## Ir3InGa2 (P4/mmm), (103) surface
r2SCAN meta-GGA results
surface energy per unit area: 1.37 J m-2